First-principles data

reactant-side complex (gas-phase protolysis, WBr4F + HF → WBr3F2 + HBr), doublet spin state; ωB97X-D3(BJ); entropy change from the isolated reactants at 298 K and 1 bar -123.6 J/(mol K); q_Hirshfeld (first reactant fragment) -0.12 e; net unpaired spin population on the atoms from the first reactant 0.99
reactant complex of the gas-phase abstraction Ti(N(CH3)2)2Cl2 + O → Ti(CH3NCH2)(N(CH3)2)Cl2 + OH, total spin 1; ωB97X-D3(BJ); entropy change from the isolated reactants at 298 K and 1 bar -104.6 J/(mol K); d(Ti–O) of the additional bond between the reactants 1.60 angstrom; Mayer bond order (MBO) of the additional Ti–O bond linking the reactants 2.22; q_Hirshfeld (first reactant fragment) 0.40 e; net unpaired spin population on the atoms from the first reactant 1.99
gas-phase TiBr4 + GeH2 → Ti(GeH2Br)Br3 insertion intermediate, singlet, containing both reactant and product bonds, off the reaction pathway; ωB97X-D3(BJ); entropy change from the isolated reactants at 298 K and 1 bar -153.7 J/(mol K); d(Ti–H) of the additional bond between the reactants 1.95 angstrom; Mayer bond order (MBO) of the additional Ti–H bond linking the reactants 0.33; q_Hirshfeld (first reactant fragment) -0.12 e
reactant complex of the gas-phase protolysis Hf(N(CH3)2)3Cp + CH3OH → Hf(N(CH3)2)3(CH3O) + CpH, singlet spin state; ωB97X-D3(BJ); entropy change from the isolated reactants at 298 K and 1 bar -161.9 J/(mol K); q_Hirshfeld (first reactant fragment) 0.05 e
initial complex of Ta(CH3)Cl4 with Al(CH3)3 on the gas-phase ligand-exchange pathway to Ta(CH3)2Cl3 + Al(CH3)2Cl, singlet spin state; ωB97X-D3(BJ); entropy change from the isolated reactants at 298 K and 1 bar -161.5 J/(mol K); q_Hirshfeld (first reactant fragment) 0.23 e
the product complex of the gas-phase abstraction Co(acac)2 + O → Co(CH3C(O)CHC(CH2)O)(acac) + OH, sextet; acac: acetylacetonate; ωB97X-D3(BJ); entropy change from the isolated reactants at 298 K and 1 bar -115.7 J/(mol K); d(Co–O) of the additional bond between the reactants 1.78 angstrom; Mayer bond order (MBO) of the additional Co–O bond linking the reactants 1.09; q_Hirshfeld (first reactant fragment) 0.36 e; net unpaired spin population on the atoms from the first reactant 4.65
the reactant complex of the gas-phase protolysis RuF5 + HBr → RuBrF4 + HF, quartet; ωB97X-D3(BJ); entropy change from the isolated reactants at 298 K and 1 bar -126.4 J/(mol K); q_Hirshfeld (first reactant fragment) -0.30 e; net unpaired spin population on the atoms from the first reactant 3.00
the product complex of the gas-phase ligand exchange Cu(dmap)2 + Al(CH3)3 → Cu(dmap)(CH3) + Al(dmap)(CH3)2, doublet; dmap: 1-dimethylamino-2-propoxide; ωB97X-D3(BJ); entropy change from the isolated reactants at 298 K and 1 bar -200.7 J/(mol K); d(O–Al) of the additional bond between the reactants 1.83 angstrom; Mayer bond order (MBO) of the additional O–Al bond linking the reactants 0.61; q_Hirshfeld (first reactant fragment) 0.36 e; net unpaired spin population on the atoms from the first reactant 0.77
reactant complex of the gas-phase oxidative addition Rh(EtCp)(CO) + HF → RhH(EtCp)F(CO), singlet spin state; ωB97X-D3(BJ); entropy change from the isolated reactants at 298 K and 1 bar -120.3 J/(mol K); q_Hirshfeld (first reactant fragment) -0.11 e
product complex of the gas-phase ligand exchange MoO2(acac)2 + SiH2Cl2 → MoO2(acac)Cl + SiH2ClOC(CH3)(CHC(CH3)(O)), singlet; acac: acetylacetonate; ωB97X-D3(BJ); entropy change from the isolated reactants at 298 K and 1 bar -184.3 J/(mol K); q_Hirshfeld (first reactant fragment) 0.31 e
intermediate in the gas-phase ligand-exchange reaction RuCl2(CO)3 + Al(CH3)3 → Ru(CH3)Cl(CO)3 + Al(CH3)2Cl, spin singlet, original and newly formed bonds coexisting; ωB97X-D3(BJ); entropy change from the isolated reactants at 298 K and 1 bar -197.0 J/(mol K); q_Hirshfeld (first reactant fragment) 0.06 e
intermediate of the gas-phase ligand exchange Hf(CH3O)4 + SiH3N(CH3)2 → Hf(N(CH3)2)(CH3O)3 + SiH3OCH3, spin singlet, original and newly formed bonds coexisting; ωB97X-D3(BJ); entropy change from the isolated reactants at 298 K and 1 bar -189.2 J/(mol K); q_Hirshfeld (first reactant fragment) -0.02 e
complex between the products W(CH3O)3F3 and HF of the gas-phase W(CH3O)2F4 + CH3OH protolysis, singlet spin state; ωB97X-D3(BJ); entropy change from the isolated reactants at 298 K and 1 bar -138.3 J/(mol K); q_Hirshfeld (first reactant fragment) -0.11 e
reactant complex of the gas-phase ligand exchange PtH(CH3)2Cp + BH3 → PtH2(CH3)Cp + BH2CH3, singlet spin state; ωB97X-D3(BJ); entropy change from the isolated reactants at 298 K and 1 bar -148.2 J/(mol K); d(Pt–B) of the additional bond between the reactants 2.59 angstrom; Mayer bond order (MBO) of the additional Pt–B bond linking the reactants 0.19; d(H–B) of the additional bond between the reactants 1.48 angstrom; Mayer bond order (MBO) of the additional H–B bond linking the reactants 0.31; q_Hirshfeld (first reactant fragment) 0.34 e
reactant-side complex on the gas-phase abstraction pathway from RhH(CO)4 + O to Rh(CO)4 + OH, total spin 1; ωB97X-D3(BJ); entropy change from the isolated reactants at 298 K and 1 bar -79.0 J/(mol K); d(Rh–O) of the additional bond between the reactants 1.97 angstrom; Mayer bond order (MBO) of the additional Rh–O bond linking the reactants 0.81; q_Hirshfeld (first reactant fragment) 0.36 e; net unpaired spin population on the atoms from the first reactant 1.04
reactant complex of the gas-phase protolysis Pt(CH3)Cp(OH)2 + H2O → PtCp(OH)3 + CH4, singlet spin state; ωB97X-D3(BJ); entropy change from the isolated reactants at 298 K and 1 bar -136.3 J/(mol K); q_Hirshfeld (first reactant fragment) 0.09 e